Simulation summary

Q: What does hybrid DFT (HSE06) give for copper at the silicon position (Cu_Si) in 3C-silicon carbide (3C polytype, charge +1, spin 1, about C3v symmetry, nucleus: Cu with 4 C at 2.00 to 2.03 Å, part of the defect and with the most spin) (remark: transition-metal guests' couplings missed their lab check; much of the isotropic part may be the PAW potential's error; the orbital term is left out, and may be large)?
A: The smallest-magnitude principal value of the ⁶³Cu hyperfine tensor is -81.4 MHz, the ⁶³Cu principal hyperfine coupling constant (intermediate in magnitude) is -81.4 MHz, the ⁶³Cu hyperfine A-tensor eigenvalue with the largest absolute value is -248 MHz and the core-polarization contribution to the isotropic hyperfine coupling constant of ⁶³Cu is -32.8 MHz.

Task: estimate the DFT (r2SCAN) result for the magnesium-hydrogen pair (Mg_Ti–H_i) in rutile titanium dioxide (charge -1, C1 symmetry, local vibrational mode: the highest of 2, mainly a stretch of O-H) (remark: the perfect host has unstable modes in r2SCAN; the neighbours' giving way would lower it by roughly 1%).
Answer: single-mode anharmonic fundamental ν01 3351 cm⁻¹, first overtone ν02 (anharmonic) 6480 cm⁻¹, anharmonic fundamental ν01 after H → D isotopic substitution 2479 cm⁻¹, frequency ratio r = ω_H/ωD including anharmonicity 1.351 and relative anharmonic shift from the harmonic wavenumber -5.7 %

Task: estimate the LAK result for an extra H atom at an interstitial site in an m-HfO2(010) stack between TiN(001) electrodes, O-enriched by 3.7 per nm² (in monoclinic HfO2, 5.6 Å from the outermost electrode plane at interface 1, 9.4×10¹³ cm⁻²) (remark: one site in one model; the charge is unsure).
Answer: charge state adopted at the electrode's Fermi energy 1 e

Task: estimate the HSE06 on r2SCAN geometries result for an O atom (bonded to 1 Ga and 2 Zn; 3.02 Å from the defect) at interstitial H (charge +1; as a hydroxyl; nearest metals Zn at 2.2 Å, Ga at 2.3 Å, Zn at 2.4 Å, Zn at 2.6 Å and Ga at 2.6 Å) in a-GaZnO (Ga:Zn = 1:1) (remark: such values missed their lab check; a learned potential made the glass).
Answer: oxygen-17 quadrupolar coupling C_Q 5.18 MHz

Task: estimate the harmonic transition-state theory on optB88-vdW//rev-vdW-DF2 result for the Nb(CH2)(CH3)2Cl2–H bond-breaking step Nb(CH3)3Cl2* → Nb(CH2)(CH3)2Cl2* + H* on Si-terminated NbSi2(10-12) with 6.5 CH3 nm⁻² preadsorbed (lateral cell area: 1.53 nm²) (remark: the same calculation in rev-vdW-DF2 missed its lab check on clean surfaces' barriers; the surface itself rearranges; the barrier may be far too high, as the path may not begin at the reactant's lowest pose; the saddle has no imaginary mode on a rigid slab; the layer rearranges into a higher form than its reference, and a lower one may exist; may include a further rebuilding of the surface; may be too fast, as any rise to the separated fragments isn't counted).
Answer: decadic logarithm of the forward rate coefficient in s⁻¹ at 200 °C -4.2, decadic logarithm of the forward rate coefficient in s⁻¹ at 300 °C -2.1 and decadic logarithm of the forward rate coefficient in s⁻¹ at 400 °C -0.7

Task: estimate the r2SCAN ΔSCF result for Al on B's site next to Be on B's site in h-BN (space group P63/mmc) (at the measured lattice, charge -1, atom: Be with 3 N at 1.55 to 1.62 Å, part of the defect) (remark: such values missed their lab check, which had only other elements; functionals differ on Be's initial-state shifts).
Answer: initial-state contribution to the Be 1s core-level shift relative to substitutional Be on the B site in charge state -1 1.06 eV and Be 1s XPS shift due to final-state effects (referenced to beryllium substituting for boron in the -1 charge state) -0.02 eV

Task: estimate the r2SCAN+rVV10 result for the band of the Hf-O stretch of O bonded to Hf and Mo (mixed with the antisymmetric Hf-N stretch of NH bonded to two Hf and Mo; the higher in wavenumber of 2 such; one mode per cell) at the reacting site after the step N-H* + MoO2Cl2 → N-MoO2Cl* + HCl on aminated monoclinic HfO2(001), with 3.8 bridging NH2 and 3.8 bridging OH per nm² (1.1 nm² cell) (remark: such values missed their lab check in r2SCAN+rVV10; the product may have lower forms; less sure, as it couples to atoms that were held).
Answer: harmonic normal-mode frequency 459 cm⁻¹

Q: What does HSE06 ΔSCF on r2SCAN geometries give for the carbon-carbon pair (C_N–C_N) in sinoite (disilicon dinitride oxide) (charge +2, atom: C with 1 C at 1.42 Å and 2 Si at 1.75 to 1.86 Å, part of the defect) (remark: such values missed their lab check)?
A: The C 1s XPS chemical shift vs. C on the N site (q = -1) is 5.80 eV.